* Ti2N (P-31m), (10-11) surface, 6.5 Å film: PBEsol DOS within ~0.2 eV of E$_F$ 0.913 states/eV per atom
* La$_4$InGa$_2$ (R$\bar{3}$m): HSE06 DOS within ~0.2 eV of E$_F$ 0.848 states/eV per atom
* NpAsTe(100) surface (P4/nmm), t$_{film}$ = 10.1 Å: LDA DOS within ~0.2 eV of E$_F$ 3.142 states/eV per atom, spin polarization near E$_F$ 95.31 %, maximum spin magnetic moment on a single atom 3.583 μB
* Hf$_3$Ta$_2$S$_2$Se$_8$ (Cm), two-dimensional structure, 2-layer slab: LDA DOS within ~0.2 eV of E$_F$ 0.385 states/eV per atom